{"compound": "Ni₂SiAs", "space_group": "P2₁/m", "method": "DFT (PBE)", "net spin moment [Bohr magnetons per atom]": 0.00}
{"compound": "Cs₂InCrCl₆ (cesium indium chromium chloride)", "space_group": "Fm3̄m", "method": "r²SCAN+U+rVV10", "net spin moment [Bohr magnetons per atom]": 0.00}
{"compound": "intermetallic Gd₆IrAg₂", "space_group": "P6̄2m", "method": "r2SCAN meta-GGA", "net spin moment [Bohr magnetons per atom]": 5.39}
{"compound": "HgAu₂Se₂ (mercury gold selenide)", "space_group": "P2₁/m", "method": "r²SCAN+rVV10", "net spin moment [Bohr magnetons per atom]": 0.00}
{"compound": "α-NiMoO4", "space_group": "C2/m", "method": "r²SCAN+U", "remark": "the magnetic order is undecided", "net spin moment [Bohr magnetons per atom]": 0.00}
{"compound": "YCuAl3", "space_group": "I4mm", "method": "r2SCAN meta-GGA", "net spin moment [Bohr magnetons per atom]": 0.00}
{"compound": "intermetallic ScRh₃Tl₂", "space_group": "P3̄m1", "method": "r2SCAN meta-GGA", "net spin moment [Bohr magnetons per atom]": 0.00}
{"compound": "LiH (lithium hydride)", "space_group": "Fm3̄m", "method": "DFT (PBE)", "net spin moment [Bohr magnetons per atom]": 0.00}
{"compound": "intermetallic U₃Be₂", "space_group": "P6/mmm", "method": "r2SCAN meta-GGA", "net spin moment [Bohr magnetons per atom]": 0.00}
{"compound": "KCrF3", "space_group": "I4/mcm", "method": "r²SCAN+U+rVV10", "net spin moment [Bohr magnetons per atom]": 0.00}
{"compound": "CrF3", "space_group": "I4132", "method": "r²SCAN+U", "net spin moment [Bohr magnetons per atom]": 0.75}
{"compound": "KTiBr₅ (potassium titanium bromide)", "space_group": "R32", "method": "r²SCAN+rVV10", "net spin moment [Bohr magnetons per atom]": 0.00}